Simulation summary

| formula | symmetry | system | theory | remark | result |
|---|---|---|---|---|---|
| CsKH6SnO6 | R3 | +2% biaxial strain in the (0001) plane | DFT-PBE | - | strain energy per atom 0.163 meV per atom; average in-plane normal stress (+ tensile, − compressive) 0.270 GPa |
| orthorhombic Cu₃AsS₄ | - | biaxially strained by +0.75% in the (001) plane | PET-MAD-S 1.6 (machine-learned potential) | - | strain energy per atom 1.022 meV per atom; average in-plane normal stress (+ tensile, − compressive) 1.190 GPa |
| HfTi3N4 | R-3m | -1% uniaxial strain along [0001] | GFN1-xTB (tight binding) | - | strain energy per atom 0.868 meV per atom; uniaxial stress (tension positive) -2.913 GPa |
| C5 Ge1 Si6 | No. 157 | uniaxial strain ∥ [112̄0]: +3%, transverse dimensions constant | PET-MAD-S 1.6+D3(BJ) (machine-learned potential) | - | strain energy per atom 12.68 meV per atom; uniaxial stress (tension positive) 11.31 GPa |
| As1 In4 P1 Sb2 | No. 156 | biaxially strained by -0.75% in the (0001) plane | DFT-PBE | - | strain energy per atom 1.054 meV per atom; average in-plane normal stress (+ tensile, − compressive) -0.706 GPa |
| C2 Hf1 Si1 | No. 186 | +1.6% (0001) biaxial strain, out-of-plane dimension fixed | SevenNet-0 (machine-learned potential) | - | strain energy per atom 8.975 meV per atom; average in-plane normal stress (+ tensile, − compressive) 6.763 GPa |
| C3 Nb1 Ta2 | No. 187 | uniaxial strain ∥ [0001]: -3%, transverse dimensions constant | DFT-PBEsol | doubtful: the k-mesh, or the interpolation on it, may be too coarse | strain energy per atom 27.08 meV per atom; uniaxial stress (tension positive) -24.54 GPa |
| Al2 Cu1 | No. 139 | uniaxial strain ∥ [100]: +2%, transverse dimensions constant | DFT-PBE | doubtful | strain energy per atom 2.859 meV per atom |
| C2 Ge1 Si1 | No. 160 | +1% (112̄0) biaxial strain, out-of-plane dimension fixed | DFT-PBEsol | - | strain energy per atom 3.532 meV per atom; average in-plane normal stress (+ tensile, − compressive) 5.120 GPa |
| trigonal Se | P3221 | +0.8% uniaxial strain along [11-20] | PBE+D4 | - | strain energy per atom 0.089 meV per atom; uniaxial stress (tension positive) 0.178 GPa |
| Al1 As1 Ga3 Sb3 | No. 160 | biaxially strained by -1.5% in the (0001) plane | PET-MAD-S 1.6+D3(BJ) (machine-learned potential) | - | strain energy per atom 4.823 meV per atom; average in-plane normal stress (+ tensile, − compressive) -1.993 GPa |
| I2 K1 Na1 | No. 166 | biaxially strained by -3% in the (0001) plane | PET-MAD-S 1.6 (machine-learned potential) | - | strain energy per atom 5.118 meV per atom; average in-plane normal stress (+ tensile, − compressive) -0.713 GPa |
| Pb3 Sn1 Te4 | No. 123 | biaxially strained by +2.4% in the (001) plane | DFT-PBE | doubtful | strain energy per atom 12.95 meV per atom |
| O4 Si1 Sn1 | No. 65 | biaxially strained by +0.8% in the (100) plane | DFT-PBE | - | strain energy per atom 1.874 meV per atom; average in-plane normal stress (+ tensile, − compressive) 3.894 GPa |
| stannite Cu2CdSnSe4 | I-42m | +1% biaxial strain in the (001) plane | PET-MAD-S 1.6 (machine-learned potential) | - | strain energy per atom 0.843 meV per atom; average in-plane normal stress (+ tensile, − compressive) 0.555 GPa |
| B1 lithium chloride | - | biaxially strained by +1% in the (001) plane | PBE+D4 | - | strain energy per atom 0.671 meV per atom; average in-plane normal stress (+ tensile, − compressive) 0.634 GPa |
| Al2 Ga2 P1 Sb3 | No. 156 | +3% (0001) biaxial strain, out-of-plane dimension fixed | TPSS | doubtful: it includes the strain energy of another functional's geometry | strain energy per atom 7.996 meV per atom |
| Ga1 Li2 Rh1 | No. 216 | +3% (001) biaxial strain, out-of-plane dimension fixed | DFT-PBEsol | doubtful | strain energy per atom 12.85 meV per atom |
| Cl2 Li1 Na1 | No. 123 | biaxially strained by -3% in the (001) plane | WC | - | strain energy per atom 8.530 meV per atom; average in-plane normal stress (+ tensile, − compressive) -2.477 GPa |
| HgGaAlO4 | R3m | +4.5% shear strain between [11-20] and [0001] | PET-MAD-S 1.6 (machine-learned potential) | - | strain energy per atom 3.484 meV per atom; stress in shear 2.269 GPa |
| I2 S1 Sb2 Se1 | No. 11 | -0.8% [001] uniaxial strain | PET-MAD-S 1.6+D3(BJ) (machine-learned potential) | - | strain energy per atom 0.116 meV per atom; uniaxial stress (tension positive) -0.155 GPa |
| Ga1 In1 Sb2 | No. 156 | biaxially strained by -2% in the (0001) plane | DFT-PBE | - | strain energy per atom 7.767 meV per atom; average in-plane normal stress (+ tensile, − compressive) -1.904 GPa |
| wurtzite cadmium sulphide | No. 186 | +1.2% [0001] uniaxial strain | PBE+D3 | - | strain energy per atom 0.622 meV per atom; uniaxial stress (tension positive) 0.778 GPa |
| Ag1 Ba1 Ge1 Li1 Se4 | No. 82 | +3% [001] uniaxial strain | WC | - | strain energy per atom 2.019 meV per atom; uniaxial stress (tension positive) 0.797 GPa |